1. NdFe3(BO3)4 (space group R32, #155): r2SCAN+U ab-plane hole mass 2.9 m_0, m*h,∥c 4.5 m_0
2. RbCdInCl6 (space group P312): r2SCAN+rVV10 ab-plane hole mass 6.5 m_0
3. K2(O2)F2 (space group P21/c, #14): DFT-r2SCAN hole effective mass along the b axis 3.4 m_0, m*h,∥c 3.4 m_0
4. Li2CuHgF6 (space group P21/c, #14): DFT-r2SCAN valence-band hole effective mass at an angle of 3° to the reciprocal axis c* 14 m_0
5. CaThSi2O7 (space group C2, #5): DFT-r2SCAN hole effective mass along the b axis 3.3 m_0, valence-band hole effective mass at an angle of 8° to the reciprocal axis c* 4.8 m_0, mh* (8° from a) 5.9 m_0
6. AgBF4 (space group Pnma): DFT-r2SCAN mh* (∥ a) 6.3 m_0, hole effective mass along the b axis 19 m_0
7. Mg2Ge3O8 (space group C2/m, #12): DFT-r2SCAN hole effective mass along the b axis 2.8 m_0, mh at 23° to the (100) plane normal 4.4 m_0, effective mass of holes at 23° to the c-axis 11 m_0
8. PbMgNiF6 (space group P-31c): r2SCAN+U ab-plane hole mass 2.6 m_0, m*h,∥c 1.9 m_0
9. strontianite (SrCO3) (space group Pnma, #62): DFT-r2SCAN hole effective mass along the b axis 1.4 m_0, m*h,∥c 1.9 m_0, mh* (∥ a) 38 m_0
10. C31H26N2O4S2 (space group P1, #1): r2SCAN+rVV10 mh* (∥ a) 17 m_0
11. AgAlSiSe4 (space group I-4, #82): r2SCAN+rVV10 ab-plane hole mass 1.4 m_0, m*h,∥c 2.0 m_0
12. FeGeSe (space group P21/c, #14): DFT-r2SCAN valence-band hole effective mass at an angle of 6° to the reciprocal axis c* 2.0 m_0, hole effective mass along the b axis 3.0 m_0, mh* (6° from a) 7.4 m_0
13. CaMnO3 (space group Cmcm, #63): r2SCAN+U m*h,∥c 0.95 m_0, hole effective mass along the b axis 1.1 m_0, mh* (∥ a) 12 m_0
14. Cu3(PO4)2 (space group R3): DFT-r2SCAN ab-plane hole mass 3.4 m_0, m*h,∥c 4.4 m_0
15. α-HfMo2O8: r2SCAN+rVV10 ab-plane hole mass 5.5 m_0, m*h,∥c 16 m_0
16. Rb2AgAuCl6 (space group I4/mmm, #139): r2SCAN+rVV10 ab-plane hole mass 0.60 m_0, m*h,∥c 0.39 m_0